Simulation summary

1. [Sr(C₆H₅O₇)(OH)(H₂O)₄]²⁻ dianion in the aqueous phase, distorted square antiprismatic, singlet, ligand bound by 1 alcohol OH and 2 carboxyl O, protonated at coordinated alcohol O; ligand, in any protonation state: citrate: ωB97M-V/SMD//B3LYP-D4 with no outer waters WBI_min(Sr–O_carboxyl) 0.05, WBI_max for Sr–O(carboxyl) 0.07, Wiberg bond order from Sr to the ligand's alcohol OH 0.04, WBO(Sr–OH) 0.05, lowest Sr–OH2 Wiberg bond index 0.04, largest Sr–water Wiberg bond order 0.05